Within r²SCAN+rVV10//rev-vdW-DF2, the step from cyclo[C(C(CH₃)₂)CHCHC(CH₂)CHCH]* and O* (initial state) to cyclo[C(C(CH₂)(CH₃))CHCHC(CH₂)CHCH]* and OH* (final state) on the Ru(0001) facet (remark: not checked against measurements) is found to have a reaction energy E_rxn, non-interacting separate adsorbates of 0.23 eV.
The reaction Si-H* + Si3H8 → Si-SiH2(SiH3)* + SiH4 on Si(100)-2×1:H, with a single H on every dimer atom (1.18 nm² supercell, gas pressure 10 Pa) was studied in transition-state theory on optB88-vdW//r²SCAN+rVV10 (remark: r2SCAN+rVV10 missed its lab check on sticking probabilities; with estimated vibrations), where its log10 of the net turnover frequency in s⁻¹ at 150 °C, neglecting competing reactions equals -21.7, its log10 of the net turnover frequency in s⁻¹ at 250 °C, neglecting competing reactions equals -17.7, its log10 of the net turnover frequency in s⁻¹ at 350 °C, neglecting competing reactions equals -15.0 and its log10 of the net turnover frequency in s⁻¹ at 450 °C, neglecting competing reactions equals -13.0.
the Ir/TaC/Ir via interface, fcc Ir(111) on both sides, with 4 atomic planes of rock-salt TaC(001) (stack listed bottom to top, 15:10:15 surface unit cells, maximum strain 2.4%, twist between close-packed rows of successive crystals 4° then 4°, leads aligned) was studied in r²SCAN (remark: an idealized interface), where its interlayer distance from the TaC to the overlying Ir equals 2.26 Å, its nearest-neighbour C–Ir spacing (minimum) between the TaC and the overlying Ir equals 2.17 Å and its nearest-neighbour Ta–Ir spacing (minimum) between the TaC and the overlying Ir equals 2.62 Å.
An O atom (bonded to 2 In, 1 Ga and 1 Zn; to 1 In, 1 Ga and 1 Zn without the defect; 3.80 Å from the defect) at an O vacancy holding one H (charge -1; as H on metal; the missing O was bonded to 3 In and 1 Zn; nearest metals In at 2.2 Å, In at 2.2 Å, Zn at 2.3 Å, In at 2.3 Å and Ga at 3.2 Å) in amorphous InGaZnO_x (In/Ga/Zn molar ratio 4/2/3) was studied in r²SCAN (remark: such values missed their lab check; a learned potential made the glass; it may ionize in a larger cell; metals trap two of the electrons, and in HSE06 such forms are almost never as stable as charge +1), where its ¹⁷O quadrupole coupling constant (C_Q) equals -2.66 MHz and its EFG asymmetry parameter η equals 0.65.
Within r²SCAN molecular dynamics, the recoil ejection of N from the surface of adsorbate-free AlN(101̄0) (kick 50° from the outward normal at a random open azimuth to the N atom, which has 3 N-Al bonds to the surface and is outermost, 0.93 nm² cell at 0 K, one trajectory after a recoil of 10.58 eV) is found to have an outward normal displacement of N at t = 88.5 fs of 3.56 Å.
the CH₃N(CH₃)CHC* fragmentation step giving N(CH₃)₂* + CHC* on a NiAl(110) slab with an Al/Ni mixed termination was studied in optB88-vdW//rev-vdW-DF2 (remark: the same calculation in rev-vdW-DF2 missed its lab check), where its activation energy from the adsorbed reactant equals 1.12 eV.
A Co atom occupying a Ga lattice site in InGaZnO₄ (IGZO) (space group P2/m) (Ga and Zn ordered in rows, charge +1, spin 3/2, about Cs symmetry, nucleus: O with 1 Co at 1.84 Å, 1 Ga at 1.93 Å and 1 Zn at 2.04 Å, 1.84 Å from the atom with the most spin, mean of 2 alike) was studied in HSE06 (remark: the ground state is unsure), where its ¹⁷O principal hyperfine coupling constant (smallest in magnitude) equals -13.8 MHz, its ¹⁷O principal hyperfine coupling constant (middle by magnitude) equals -17.2 MHz, its ¹⁷O HFC principal value A_ii (greatest in magnitude) equals -25.8 MHz and its core contribution to the ¹⁷O Fermi contact term equals 9.19 MHz.
Within HSE06, As substituting for In near the interface of Al₂O₃ with In-terminated InAs(001) (6.8 Å into the InAs from interface 1, the upper cation-terminated (001) face of InAs against Al2O3, at a site bonded to 4 As, Fermi level at the VBM of InAs, against grey As and tetragonal In) (remark: one site in one model; a hybrid's energy for a metal is a doubtful reference; not checked against measurements) is found to have a ΔE_f, charge state +2 of 1.03 eV, a ΔE_f, charge state +1 of 1.50 eV and a ΔE_f, charge state 0 of 2.03 eV.
substitutional Al on the Ta site in amorphous Ni₅₀Ta₅₀ (mean across local environments, one per site) was studied in r²SCAN (remark: not checked against measurements; a learned potential made the glass; only 2 sites gave a value), where its substitutional energy with respect to bulk aluminum and bulk tantalum equals -0.87 eV.
Within rev-vdW-DF2//r²SCAN+rVV10, the reaction Hf(OtBu)4 → Hf(OtBu)3* + OtBu* (Hf(OtBu)4 = tetrakis(tert-butoxo)hafnium) on amorphous MoO₃, OH coverage 4.1 nm⁻² (native MoOx model) (in-plane cell area 1.46 nm²) (remark: not checked against measurements; one patch of a glass that a learned potential made) is found to have a reaction energy before product desorption, relative to the separated reactants of -1.64 eV.
Within r²SCAN+rVV10//rev-vdW-DF2, Cp adsorbed on Mo(110) precovered with 10.7 O per nm² (slab cell with a surface area of 1.12 nm²) (remark: the same calculation in rev-vdW-DF2 missed its lab check on clean surfaces; the layer has a lower arrangement that the search missed) is found to have an energy of formation from CH₄(g) and H₂(g) of 4.69 eV and an E_ads − E_ads(clean surface), positive if weaker of 0.66 eV.
Within r²SCAN, the molecular O₂ interstitial defect in a-In₂O₃ (at a site beside a void where it rests at charge 0 as a triplet O2 molecule, with O bonded to In at 2.62 Å, In at 2.64 Å, and O bonded to no metal) (remark: a learned potential made the glass; not checked against measurements, and a related check on crystals missed; one site in one model) is found to have an effective correlation energy U_eff of 0.10 eV.
An In atom (bonded to 5 O; 3.18 Å from the defect) at interstitial H (charge -1; as a hydroxyl; nearest metals Zn at 2.5 Å, Ga at 2.6 Å, In at 2.8 Å, In at 2.9 Å and In at 3.0 Å) in amorphous InGaZnO_x (In/Ga/Zn molar ratio 2/3/1) was studied in r²SCAN (remark: not checked against measurements; a learned potential made the glass; metals trap two of the electrons, and in HSE06 such forms are almost never as stable as charge +1; includes a lasting rearrangement of the glass; without the cell's charged background, about 0.2 eV higher per unit of positive charge; with the core hole its sign may differ), where its initial-state indium 1s core-electron binding energy minus its mean value in the film without defects equals 0.17 eV and its initial-state chemical shift of the In 1s XPS binding energy from the same atom's defect-free value equals 0.17 eV.
Within B3LYP-D4/C-PCM with no outer waters, the neutral complex [Ca(C₆H₄O₂)(H₂O)₆] in water (capped octahedral, singlet, ligand bound by 1 phenolic O; ligand, in any protonation state: catecholate) is found to have an internuclear distance between the most positively charged H and the O bonded to it of 0.970 Å, a zero-point energy (ZPE) of 598.9 kJ/mol and a number of atoms directly bonded to the calcium atom of 7.
Within PBE0-D3(BJ)//ωB97X-D3(BJ), the gas-phase dissociative ionization e⁻ + Cu(NEt2) → Cu + NEt2⁺ (rearranged) + 2 e⁻ (remark: not checked against measurements) is found to have a thermochemical threshold at 0 K of 6.97 eV.
gaseous CuCl(vtms) (name: chloro(vinyltrimethylsilane)copper) was studied in PBE0-D3(BJ)//ωB97X-D3(BJ) (remark: not checked against measurements; the double hybrid and the other functionals disagree), where its vertical ionisation energy (VIE) equals 9.03 eV and its adiabatic ionisation potential (AIP) for forming the rearranged cation equals 8.60 eV.
Within rev-vdW-DF2, the reaction Sc(Me-amd)3(g) → Sc(s) + 3 C2H4(g) + 6 HCN(g) + 9/2 H2(g) (Me-amd: N,N'-dimethylacetamidinate) (remark: this method missed its lab check, putting depositions too far uphill) is found to have a ΔE_el for the reaction of 16.36 eV, a ΔG at 200 °C with each gas at 1 bar of 6.12 eV, a ΔG at 300 °C with each gas at 1 bar of 4.33 eV and a ΔG at 400 °C with each gas at 1 bar of 2.54 eV.
Within r²SCAN+rVV10//rev-vdW-DF2, the surface step cyclo[CH(SiI)CHCHCHCH]* → (Cp)* + SiI* on the Si-terminated C54-TiSi₂(111) surface (remark: not checked against measurements; the surface itself rearranges) is found to have a reaction energy E_rxn, non-interacting separate adsorbates of -0.15 eV.
An N atom (bonded to 2 C and Al; accepting an H bond from O; one of 2 alike) of intact adsorbed Al(NMe2)3 on α-cristobalite SiO2(101) with 4.9 single silanols per nm² (coverage 0.61 per nm²) was studied in HSE06 ΔSCF on r²SCAN+rVV10 geometries (remark: not checked against measurements; at best metastable, as a reacted form is lower), where its N 1s core-level shift vs. N bonded to 2 C and Al in gaseous tris(dimethylamido)aluminum equals 0.14 eV.
the gas-phase diatomic CdI dissociating to Cd + I was studied in r²SCAN-D4//ωB97X-D3(BJ) (remark: not checked against measurements), where its bond dissociation energy at 0 K equals 1.20 eV.
Within r²SCAN-D4//ωB97X-D3(BJ), the gas-phase dissociation Ni(C2Me2)(CO)2 → Ni(CO)2 + MeC≡CMe (C2Me2: 2-butyne) (remark: not checked against measurements) is found to have a bond dissociation energy at 0 K of 1.84 eV.
B-substituted Si₃Ge (P-4m2, 3.12% of Ge atoms replaced, dopant density 3.8×10²⁰ cm⁻³) (ordered alloy, periodic dopants in charge state q = 0, undoped lattice parameters from r2SCAN, w/o SOC) was studied in LAK on r²SCAN geometries (remark: not checked against measurements), where its v_doped/v_undoped (band velocity at the Fermi surface, supercell folding corrected) equals 0.99, its Bloch character of the unfolded band at the Fermi energy equals 99 %, its B contribution to the band at the Fermi level equals 1.1 % and its replaced-atom character of the undoped band at the Fermi surface equals 1.1 %.
Within RPBE on rescaled r²SCAN geometries, interstitial B in Pt (space group Fm-3m) (under 1 bar each of B2H6 and H2, if no compound forms) (remark: the same calculation in r2SCAN missed its lab check on heats of solution; run without spin, though r2SCAN would give the crystal moments; beyond the dilute limit, so only a formal value) is found to have a log10 of the equilibrium concentration of dissolved B in atoms per host atom at 100 °C of 11.5, a log10 of the equilibrium concentration of dissolved B in atoms per host atom at 400 °C of 8.7 and a log10 of the equilibrium concentration of dissolved B in atoms per host atom at 800 °C of 7.5.
the gas-phase dissociative electron attachment e⁻ + IrCp(CNMe) → IrCp⁻ + CNMe (CNMe: methyl isocyanide) was studied in r²SCAN-D4//ωB97X-D3(BJ) (remark: not checked against measurements; a ground state's spin is unsure), where its thermochemical threshold at 0 K equals 2.03 eV.
Within rev-vdW-DF2, CH3Cl adsorbed on Si-terminated Mo3Si(110) (remark: this method missed its lab check on binding energies) is found to have a harmonic free energy of adsorption at 10 Pa and 200 °C of 0.59 eV, a harmonic free energy of adsorption at 10 Pa and 300 °C of 0.80 eV and a harmonic free energy of adsorption at 10 Pa and 400 °C of 1.02 eV.
An interstitial Cu atom in zinc-blende boron phosphide (space group F4̄3m) (q = +1) was studied in PBEsol, where its Cu–B interatomic distance (4 closest B neighbours) equals 2.05 Å, its stretching force constant between copper and each of its 4 nearest boron atoms equals 6.6 eV/Å², its Cu–P interatomic distance (6 closest P neighbours) equals 2.35 Å and its stretching force constant between copper and each of its 6 nearest phosphorus atoms equals 4.1 eV/Å².
Within HSE06 on r²SCAN geometries, an In atom (neighbours O at 2.09, 2.13, 2.16, 2.19 and 2.24 Å; nearest metal Zn at 2.97 Å; 3.26 Å from the defect) at interstitial H (charge 0; as H on metal; nearest metals Zn at 1.6 Å, Zn at 1.8 Å, In at 2.7 Å, Zn at 2.9 Å and Zn at 2.9 Å) in amorphous indium zinc oxide with an atomic In:Zn ratio of 1:5 (remark: a learned potential made the glass; the structure isn't a minimum in HSE06; this method's Ga and In couplings were 30 to 70% too small in two measured radicals; the isotropic part lacks core polarization; this form is never the stable one in HSE06) is found to have a ¹¹⁵In hyperfine tensor average (A_xx + A_yy + A_zz)/3 of -47.9 MHz, a ¹¹⁵In hyperfine interaction along the principal axis of weakest coupling of -47.0 MHz, a principal hyperfine parameter A_ii of ¹¹⁵In (second largest in magnitude) of -48.0 MHz and a principal value of A(¹¹⁵In) with the largest magnitude of -48.5 MHz.
Ga₂PtLi (space group Fm3̄m) was studied in PBEsol + Boltzmann transport (remark: the same calculation in r2SCAN missed its lab check), where its λ_mfp at 295 K, from ρλ/ρ_e-ph equals 11.4 nm and its current-weighted electron mean free path at 295 K equals 12.0 nm.
the gas-phase reaction GaH2I → GaHI + H was studied in a collision-limit estimate on r²SCAN-D4//PBE0-D3(BJ) (remark: not checked against measurements), where its upper-bound log10 k(p→∞) at 200 °C, with k in s⁻¹ equals -17.2, its upper-bound log10 k(p→∞) at 300 °C, with k in s⁻¹ equals -11.3 and its upper-bound log10 k(p→∞) at 400 °C, with k in s⁻¹ equals -7.1.
the gas-phase reaction AuMe3(PEt3) → AuMe3 + PEt3 was studied in ωB97M-V//PBE0-D3(BJ) (remark: this method missed its lab check), where its bond dissociation enthalpy, ΔH_298 equals 185.5 kJ/mol, its reaction free energy at 298 K and 1 bar equals 129 kJ/mol, its reaction free energy at 500 K and 1 bar equals 89 kJ/mol and its reaction free energy at 700 K and 1 bar equals 51 kJ/mol.
SiHBr(ads) → SiBr(ads) + H(ads) on hexagonal MoSi₂(101̄1) (Si termination) was studied in harmonic transition-state theory on rev-vdW-DF2 (remark: this method missed its lab check on barriers), where its lg(k_fwd/s⁻¹) at 200 °C equals 13.0, its lg(k_fwd/s⁻¹) at 300 °C equals 13.1, its lg(k_fwd/s⁻¹) at 400 °C equals 13.1 and its log₁₀(k_−1/s⁻¹), reverse step, per site with θ = 1 for each reacting adsorbate, T = 300 °C equals 8.5.
Within LDA, BaSnO₃ perovskite (epitaxial (111) film, +2% in-plane biaxial strain, R3̄c symmetry) (remark: not checked against measurements; functionals give different space groups) is found to have an energy cost of straining the stress-free cell of 50.8 meV per formula unit and an average in-plane stress (tensile positive) of 5.9 GPa.